Na4Sn2P2Cl3 (R-3m) by r2SCAN → variation of reflectance R with polarisation at 555 nm 3 points
CsGaSb3As (Pnma), temperature: 600, bands: hse06, carriers: electrons, doping: 19 by perturbation theory (r²SCAN) → ε∞ (AMSET input) 10.6
indium aluminum phosphide (InAlP2) (P-42c) by r²SCAN+rVV10 → enthalpy of formation -0.54 eV atom⁻¹
Tb4MgAs4Te (I-4), temperature: 300 by Boltzmann equation in PET-OMat, on a structure that the potential relaxed and DFT didn't (remark: without scattering by electrons; metallic, and in good metals electrons carry most of the heat; the lattice part leaves out scattering by electrons, so may be too high) → mean LTC at 300 K (phonon Boltzmann equation, machine-learned force field) 3.04 W m⁻¹ K⁻¹, phonon thermal conductivity in the direction of highest conductivity at 300 K from Boltzmann transport calculations with an ML potential 3.37 W m⁻¹ K⁻¹, MLIP-BTE phonon thermal conductivity at 300 K, minimised over all directions 2.88 W m⁻¹ K⁻¹, highest-to-lowest directional ratio of lattice thermal conductivity κl at 300 K obtained by solving the BTE with a machine learning potential (MLP) 1.17, Tr(κL)/3 of the isotope-pure crystal at 300 K from the phonon Boltzmann equation with an ML interatomic potential 3.05 W m⁻¹ K⁻¹, κ_lat (a axis, 300 K, MLIP-BTE) 2.88 W m⁻¹ K⁻¹
iridium platinum antimonide (IrPtSb3) (R-3) by Meep, on r²SCAN → contrast for dense lines and spaces on the mask 93.9 %, mask-induced best-focus difference between two pitches 9.1 nm
NaLiV2Mo2O12 (R3) by DD-r²SCANH with spin-orbit coupling → calculated band gap 4.02 eV
Mg2TiVWN5 (P63mc) by r2SCAN → enthalpy of formation -1.30 eV atom⁻¹
lithium magnesium indium phosphide (LiMgIn3P4) (I222) by DD-r²SCANH with spin-orbit coupling → calculated band gap 1.97 eV
DyHg2 (P6/mmm) by r2SCAN (remark: 4f moments left out; the magnetic order is undecided) → net magnetization 0.07 μ_B/atom
PtGa2GeS4 (P1), temperature: 300 by Boltzmann equation in PET-MAD, on a structure that the potential relaxed and DFT didn't → κC/(κP + κC) at 300 K (phonon BTE, ML potential) 0.00 %, relative contribution of four-phonon processes to the scattering of heat-carrying modes at 300 K, from the Boltzmann transport equation with a machine-learned potential 4.0 %, phonon mean free path at 50% cumulative lattice thermal conductivity at 300 K (BTE, machine-learning potential) 122.6 nm, κ_lat (a axis, 300 K, MLIP-BTE) 11.60 W m⁻¹ K⁻¹, κL along b at 300 K (BTE, MLIP) 11.99 W m⁻¹ K⁻¹, κL,c(300 K) from MLIP + phonon BTE 9.78 W m⁻¹ K⁻¹
SrGa2As2O (Pmn21) by r²SCANh → enthalpy of formation -1.30 eV atom⁻¹
TiNi11Be8 (P4/mmm) by r²SCAN, harmonic → min ω_opt(Γ) (r2SCAN, < 0 if imaginary) 104 cm-1, ω_max(Γ) (r2SCAN, no LO-TO splitting) 531 cm-1, minimum r2SCAN phonon frequency at cell-doubling zone-boundary points (negative if imaginary) 54 cm-1, phonon ω_min (r2SCAN, negative if imaginary, else 0) 0 cm-1, highest phonon frequency calculated with r2SCAN 533 cm-1, r²SCAN mean phonon frequency 327 cm-1
Cu4B4TeSe7 (P1) by HSE06 → calculated band gap 2.52 eV
barium osmium hydride (Ba2OsH6) (Fm-3m), (111) face by r2SCAN → specific surface energy 0.44 J m-2
tungsten rhenium carbide (W4Re2C5) (P63/mmc), no spin by r2SCAN → V/N 10.7 Å3/atom
SiSe (Cmc21) by r²SCAN+D4 → V/N 24.6 Å3/atom